PBEsol on HSE06 geometries gives the Al-Li pair (Al_Ga–Li_Ga) in α-gallium nitride (charge 0, spin 1, about C1 symmetry, nucleus: Ga with 4 N at 1.92 to 1.94 Å, 1.94 Å from the atom with the most spin) a ⁶⁹Ga quadrupole coupling constant of 9.35 MHz and a local spin population from Voronoi analysis of -0.001 electrons.